Simulation summary

In3Ga5P8 in P3m1 | OFR2 | hole effective mass (harmonic mean over directions): 0.285 m_e